Calculated properties

Within TASK, carbon interstitial near the interface of nitrided SiO2 on polar 4H-SiC surfaces (5.6 Å into the amorphous SiO2 from interface 1, the Si face, (0001), of 4H-SiC against nitrided SiO2, bonded to 1 O + 1 Si at charge +2, bonded to 1 O + 2 Si at charge -1) (remark: one site in one model; includes a wider rearrangement of the stack; the same calculation in HSE06 missed its lab check) is found to have an effective correlation energy U (negative for negative-U behavior), charge state 0 of 3.89 eV.
Within LAK on r²SCAN geometries, a Zn atom (with a share of the trapped electrons; neighbours O at 1.98, 2.03 and 2.19 Å; nearest metal Zn at 2.60 Å; 1.46 Å from the defect) at an O vacancy with one H 2.9 Å away (charge -1; as H on metal; the missing O was bonded to 4 Zn; the metals nearest to the vacant site are Zn at 1.5 Å, Zn at 1.6 Å, Zn at 1.8 Å, Zn at 2.3 Å and Zn at 3.2 Å) in amorphous ternary oxide containing indium and zinc in a mole ratio of 1 to 2 (remark: such values missed their lab check; a learned potential made the glass; it may ionize in a larger cell; metals trap two of the electrons, and in HSE06 such forms are almost never as stable as charge +1; the sign means little, as η is near 1) is found to have a ⁶⁷Zn quadrupole coupling C_Q (eQV_zz/h) of -15.7 MHz and a quadrupolar asymmetry parameter η_Q of 0.99.
An O atom (bonded to 3 Ga and 1 Zn; to 2 Ga and 1 Zn without the defect; 2.88 Å from the defect) at an O vacancy (charge +2; the missing O was bonded to 2 Ga and 1 Zn; nearest metals Zn at 2.2 Å, Ga at 2.4 Å, Ga at 2.9 Å, Zn at 3.3 Å and Ga at 3.3 Å) in amorphous ternary oxide containing gallium and zinc in a mole ratio of 5 to 1 was studied in DFT (r2SCAN) (remark: such values missed their lab check; a learned potential made the glass; includes a lasting rearrangement of the glass), where its ¹⁷O QCC (C_Q) equals 5.64 MHz and its quadrupolar asymmetry parameter η_Q equals 0.28.
Within G0W0@ωB97X-D3(BJ)//ωB97X-D3(BJ), gaseous RuCl(CO)3 (name: tricarbonylchlororuthenium) (remark: not checked against measurements) is found to have a binding energy of occupied level 19 counted down from the HOMO, degenerate levels counted once of 35.2 eV and a binding energy of occupied level 20 counted down from the HOMO, degenerate levels counted once of 36.1 eV.
Within ωB97X-D3(BJ), the exchange reaction HfCl4(g) + BBr3(g) → HfBrCl3(g) + BBr2Cl(g) is found to have a Hf-Br distance (new bond, first product) of 2.46 Å, a Mayer bond order of the new Hf-Br bond in the first product of 1.16, a q_Hf (Hirshfeld, product 1) of 0.62 e, a length of the new boron–chlorine bond in the second reaction product of 1.73 Å, a Mayer bond order (MBO) of the newly formed B–Cl bond in the second product of 1.36 and a Hirshfeld charge on B in the second product of 0.11 e.
Within HSE06 ΔSCF, an O atom (bonded to 1 Ga at 1.84 Å, 1 Zn at 2.16 Å and 2 In at 2.22 to 2.44 Å; 2.8 Å from the defect's centre; 3.8 Å into the amorphous InGaZnO4 from the interface) at interstitial O (charge -2; 3.6 Å into the amorphous InGaZnO4 from the interface) in a stack of all-amorphous SiO2-on-InGaZnO4 stack (remark: atoms' shifts narrowly missed their lab check; one small model of the interface; includes a wider rearrangement of the stack) is found to have an O 1s core-level shift relative to the same atom in the defect-free structure of -0.46 eV.
Within r²SCAN on HSE06 geometries, the vacancy-Si pair (Vac_O–Si_Y) in bixbyite Y2O3 (charge 0, spin 1/2, on the Y site with 6 O at a mean 2.28 Å, about C1 symmetry, nucleus: O with 3 Y at 2.17 to 2.20 Å, 3.36 Å from the atom with the most spin) (remark: this charge is never the stable one; in a test radical the isotropic part was over 25% off the all-electron value) is found to have an a_iso(¹⁷O) of -7.52 MHz and an electron–nuclear dipolar coupling constant T for ¹⁷O (A∥ = A_iso + 2T) of -1.81 MHz.
Within DFT (r2SCAN), a Zn atom (bonded to 4 O; to 5 O without the defect; 2.59 Å from the defect) at an O vacancy with one H 2.6 Å away (charge -1; as H on metal; the missing O was bonded to 2 In and 2 Zn; the metals nearest to the vacant site are In at 1.6 Å, In at 1.9 Å, Zn at 2.6 Å, Zn at 2.7 Å and Zn at 2.9 Å) in amorphous In-Ga-Zn oxide (In:Ga:Zn = 5:1:6) (remark: not checked against measurements; a learned potential made the glass; it may ionize in a larger cell; metals trap two of the electrons, and in HSE06 such forms are almost never as stable as charge +1; without the cell's charged background, about 0.2 eV higher per unit of positive charge; with the core hole its sign may differ) is found to have an initial-state ΔBE(Zn 1s) vs. the Zn mean in the defect-free film of 0.02 eV and an initial-state ΔBE(Zn 1s) vs. the same atom without the defect of 0.39 eV.
An O atom (bonded to 3 Ga; 2.91 Å from the defect) at an O vacancy (charge +2; the missing O was bonded to 3 Ga; nearest metals Ga at 2.1 Å, Ga at 2.4 Å, Ga at 2.5 Å, In at 3.2 Å and Ga at 3.3 Å) in amorphous ternary oxide containing indium and gallium in a mole ratio of 1 to 2 was studied in DFT (r2SCAN) (remark: not checked against measurements; a learned potential made the glass; without the cell's charged background, about 0.2 eV higher per unit of positive charge; with the core hole its sign may differ), where its initial-state ΔBE(O 1s) vs. the O mean in the defect-free film equals 0.68 eV and its initial-state ΔBE(O 1s) vs. the same atom without the defect equals 0.50 eV.
An ordered monolayer of the carboxylic acid C8H8O2 (R-COOH → RCOO* + ½ H2, R = benzyl) on bare Cu(100) substrate (3.94 molecules per nm², 2 per cell) was studied in optB88-vdW on rev-vdW-DF2 geometries (remark: not checked against measurements), where its ΔE_rxn per molecule (vs uncoated surface + gas, negative if favourable) equals -1.65 eV.
interstitial Si near the interface of Si4O5N2 on Si(001) (1.6 Å into the Si from interface 1, bonded to 5 Si at charge +2, bonded to 4 Si at charge -1) was studied in hybrid DFT (HSE06) (remark: one site in one model; the defect moves or rebonds away from this site), where its net spin moment, q = -1 equals 1 μB, its closest-neighbor bond length of the Si atom, to another Si, charge state -1 equals 2.298 Å, its intrinsic atomic orbital (IAO) partial charge of Si in charge state -1 equals -0.04 e and its maximum on-site spin moment from Hirshfeld partitioning, on Si, charge state -1 equals 0.20 μB.
Within harmonic transition-state theory on r²SCAN+rVV10//rev-vdW-DF2, the reaction AlH3(N(CH3)3)* → AlH3* + N(CH3)3* on Al/Co-terminated CoAl(110) precovered with 3.3 PF3 per nm² (0.91 nm² cell) (remark: the same calculation in rev-vdW-DF2 missed its lab check on clean surfaces' barriers; no saddle, and the path may rise further; the slab's lower magnetic state isn't used; may be too fast, as any rise to the separated fragments isn't counted) is found to have a log₁₀ of the forward rate constant k_f (s⁻¹) at 200 °C of 2.7, a log₁₀ of the forward rate constant k_f (s⁻¹) at 300 °C of 4.8, a log₁₀ of the forward rate constant k_f (s⁻¹) at 400 °C of 6.3 and a log10 of the reactive sticking coefficient at 300 °C, neglecting site blocking by the layer of 0.0.
An O atom (bonded to 1 In, 1 Ga and 2 Zn at 1.87 to 2.22 Å) in amorphous In-Ga-Zn oxide (In:Ga:Zn = 2:1:2) (defect-free, quenched sample 7) was studied in DFT (r2SCAN) (remark: such values missed their lab check; a learned potential made the glass), where its ¹⁷O QCC (C_Q) equals -4.03 MHz and its quadrupolar asymmetry parameter η_Q equals 0.31.
An In atom (neighbours O at 2.01, 2.03, 2.07 and 2.11 Å; nearest metal Zn at 2.96 Å) in In-Ga-Zn oxide (amorphous, 1:3:6 metal atomic ratio) (defect-free, quenched sample 7) was studied in HSE06 ΔSCF on r²SCAN geometries (remark: not checked against measurements; a learned potential made the glass), where its In 3d XPS binding energy shift vs. the mean over In atoms in the defect-free film equals 0.36 eV.
Within r²SCAN ΔSCF, the Zr-Si pair (Zr_La–Si_La) in hexagonal La2O3 [P-3m1] (charge +2, atom: O with 1 Si at 1.68 Å, 1 Zr at 2.20 Å and 2 La at 2.54 Å, 1.7 Å from the defect) (remark: such values missed their lab check) is found to have an oxygen 1s core-electron binding energy minus its value at the same site in the defect-free lattice of 1.62 eV, an O 1s XPS chemical shift vs. the mean of all oxygen sites in the defect-free crystal of 1.75 eV, an initial-state component of the oxygen 1s XPS chemical shift, referenced to the same crystallographic site in the defect-free host of 0.94 eV and a ΔE_B(O 1s) due to final-state effects (vs. the same site in the pristine host) of 0.68 eV.
Within r²SCAN+rVV10, a Cl atom (bonded to W, and to 3 Mo of the surface; one of 2 alike) of intact adsorbed WOCl4 on bare Mo(110) (coverage 0.89 per nm²) (remark: partly dissociated, with a bond stretched by over 18%; at best metastable, as a reacted form is lower) is found to have a chlorine–tungsten bond length of 2.55 Å, a shortest Cl–Mo bond length to the surface of 2.60 Å, a longest Cl–Mo(surf) bond length of 2.75 Å and a height along the surface normal, measured from the adsorbate-free slab's topmost heavy atom of 2.2 Å.
A Ga atom (bonded to 4 O; 3.11 Å from the defect) (the lower in coupling of 2 such) at interstitial H (charge -1; as H on metal; nearest metals In at 1.7 Å, Ga at 2.5 Å, Ga at 3.1 Å, Ga at 3.1 Å and In at 3.2 Å) in In-Ga-Zn oxide (amorphous, 1:2:1 metal atomic ratio) was studied in DFT (r2SCAN) (remark: such values missed their lab check; a learned potential made the glass; usually not the lowest form at this charge), where its quadrupole interaction constant C_Q of the ⁷¹Ga nucleus equals 14.1 MHz and its quadrupolar asymmetry parameter η_Q equals 0.57.
Within RPBE//r²SCAN+rVV10, the reaction Cd* + pyridine(g) → Cd(py)* (py = pyridine) at a top Cd atom (originally bonded to 7 F) on CdF2(111) surface (1.50 nm² cell) (remark: not checked against measurements) is found to have a ΔE of ligand uptake of -0.26 eV.
Within r²SCAN+rVV10, a free-standing (101) film of 6 cation layers cut from anatase (I41/amd) TiO2 (2×1 cell, bare, doped with 1 Be for Ti and 1 O vacancy per 39 Å² cell, dopants in the middle layers) (remark: not checked against measurements) is found to have a solution energy (taking up wurtzite BeO and giving off rutile TiO2) of 2.397 eV per Be and a doping-induced change in vacuum-level offset (absolute value) of 0.19 eV.
HfO2 (orthorhombic, Pca21, polar) with 1.56% of the anions replaced by N and 1.56% by H (stress-free, Hf32O62NH cell, uniform polarization reversal with the polar and spacer layers swapping roles) was studied in DFT (LDA) (remark: the same calculation in r2SCAN+rVV10 missed its lab check; another path to the same state is lower; real films switch at far lower fields), where its intrinsic coercive field from the maximum slope of the switching path, forward equals 22.5 MV/cm and its intrinsic switching field from the maximum slope of the energy path, backward equals 19.7 MV/cm.
Within hybrid DFT (HSE06), a He interstitial in rhombohedral perovskite LaAlO3 (in the lowest form on its migration path) (remark: rough, as the host's stress is far from linear; depends on the cell's size; not checked against measurements) is found to have a relaxation volume in charge state 0 of 5.9 Å^3.
The ligand transfer F* + GaCl3 → Cl* + GaFCl2, which hands Cl to a top Al atom (originally bonded to 3 O and 3 F) on (0001) surface of fluorinated α-Al2O3, 15.3 F atoms/nm² (1.37 nm² cell) was studied in transition-state theory on rev-vdW-DF2//r²SCAN+rVV10 (remark: r2SCAN+rVV10 missed its lab check on barriers; a surface atom is also pulled from its site; the products lie above the transition state), where its log10 r (r in s⁻¹ per free site) from the gas phase at 1 Torr, 150 °C equals -19.4, its log10 r (r in s⁻¹ per free site) from the gas phase at 1 Torr, 250 °C equals -15.3, its log10 r (r in s⁻¹ per free site) from the gas phase at 1 Torr, 350 °C equals -12.6, its log10 of the rate constant (s⁻¹) from the adsorbed state at 150 °C equals -11.3, its log10 of the rate constant (s⁻¹) from the adsorbed state at 250 °C equals -6.7 and its log10 of the rate constant (s⁻¹) from the adsorbed state at 350 °C equals -3.6.
a 3-atom Mn cluster on the bare, p(2×2)-reconstructed Si(100) surface with buckled dimers (lowest form found, unreacted with the surface) was studied in DFT-PBEsol (remark: the same calculation in r2SCAN+rVV10 missed its lab check; an atom lies within the surface; the flat form isn't level), where its average energy per atom needed to remove all atoms of the cluster from the surface to vacuum as free atoms equals 3.57 eV.
Ni(tmeda)Cl2 adsorbed on Al/Ni-terminated NiAl(110) precovered with 5.5 C2H5 per nm² (1.64 nm² cell, tmeda: tetramethylethylenediamine) was studied in r²SCAN+rVV10//rev-vdW-DF2 (remark: the same calculation in rev-vdW-DF2 missed its lab check on clean surfaces; the layer has a lower arrangement that the search missed; the search may have missed a lower arrangement of the layer; may be bound too weakly, as this method favours another spin), where its surface binding energy of the adsorbate, E_b (negative if bound) equals -0.74 eV and its change in adsorption energy relative to the clean surface (positive = weaker binding) equals 0.71 eV.
An O atom (bonded to 1 Al at 1.80 Å, 1 Ga at 2.00 Å and 1 In at 2.14 Å; 5.0 Å from the defect's centre; 0.1 Å into the amorphous Al2O3 from the interface) at an O vacancy (charge 0; at the interface) in a stack of cation-terminated In0.5Ga0.5As(001)/Al2O3 heterostructure was studied in HSE06 ΔSCF (remark: atoms' shifts narrowly missed their lab check; one small model of the interface; the alloy is an ordered stand-in; includes a wider rearrangement of the stack; its carriers may lie in a trap of the stack's own; atoms move off their sites), where its E_B − ⟨E_B⟩ for O 1s (average taken inside the amorphous Al2O3 without the defect) equals -0.75 eV.
Within r²SCAN+rVV10//rev-vdW-DF2, the reaction Ir(EtCp)(chd)* → Ir(cyclo[C(CHCH3)CHCHCHCH])(chd)* + H* on Ir(111) precovered with 5.6 CO per nm² (1.61 nm² cell, chd: 1,3-cyclohexadiene) (remark: the same calculation in rev-vdW-DF2 missed its lab check on clean surfaces' barriers; any barrier to entering the layer is left out) is found to have an E_TS relative to the gas-phase reactant of -0.81 eV.
An ordered monolayer of the phosphonic acid C18H39O3P (R-PO(OH)2 → RPO3H* + H*, R = octadecyl, H* on a surface anion) on bare AlN(10-10) was studied in BEEF-vdW on rev-vdW-DF2 geometries (remark: not checked against measurements; a small difference, which magnifies errors; at one density or more, protons moved, so the layer isn't quite the equation's product; at one density or more, the molecules pull a cation off the surface, and may etch it), where its differential reaction energy per molecule from 3.24 to 4.32 molecules/nm² (negative = favorable) equals -3.4 eV.
Within r²SCAN+rVV10, the reaction SiH2I2(g) → SiH2I* + I* (dissociative adsorption; the two halves go to facing atoms of two dimer rows) at whichever two nearby dimer atoms give the lowest path (bare Ge and bare Ge) on clean Ge(001)-2×1 (2.56 nm² cell) is found to have a product-state bond length of the newly formed Si–Ge bond of 2.39 Å and a product-state bond length of the newly formed I–Ge bond of 2.60 Å.
A Ga atom (neighbours O at 1.82, 1.83 and 1.85 Å; H at 1.71 Å; nearest metal Zn at 3.07 Å; 1.71 Å from the defect) at an O vacancy holding one H (charge +1; as H on metal; the missing O was bonded to 3 Ga; nearest metals Ga at 1.8 Å, Ga at 1.9 Å, Ga at 2.5 Å, Zn at 3.4 Å and Zn at 3.6 Å) in amorphous ternary oxide containing gallium and zinc in a mole ratio of 1 to 2 was studied in r²SCAN ΔSCF (remark: not checked against measurements; a learned potential made the glass; includes a lasting rearrangement of the glass; without the cell's charged background, about 0.2 eV higher per unit of positive charge), where its Ga 2p XPS binding energy shift vs. the mean over Ga atoms in the defect-free film equals 0.60 eV.
an extra F atom in amorphous W2C (mean over cells, without zero-point energy) was studied in PBEsol on rescaled r²SCAN geometries (remark: not checked against measurements; the search's rougher settings may have chosen the wrong site or path; the chain of hops may not join up in DFT; an unconverged hop may be higher; for H in metallic glasses such barriers are mostly above the measured ones; a learned potential made the glass), where its energy barrier to permeation per permeating atom measured from gas-phase F2 equals 0.99 eV.
Si–Sb bond cleavage in SiF3–SbH2 (cluster model of Sb-doped Si) by aqueous HF2⁻ (3 further explicit waters, etchant at 1 mol/L, associative path) was studied in PBE0-D3(BJ)/SMD//B3LYP-D4 (remark: this method missed its lab check; the vibrations don't confirm a saddle), where its G_rel of the 3rd TS (Si-Sb bond-breaking step, T = 25 °C, zero at isolated reactants) equals 14.6 kJ/mol.
A Ni interstitial in monoclinic HfO2 (net spin 0 μB at charge 0 and 1 μB at charge -1) was studied in r²SCAN + one-dimensional multiphonon theory with HSE06 coupling (remark: one charge is never the lowest (negative U); one charge would lose its carrier to a band; from an extrapolated curve; such values missed their lab check badly, and real capture can be far faster), where its direct multiphonon electron capture cross-section at 300 K, charge state 0 equals 8.2e-18 cm².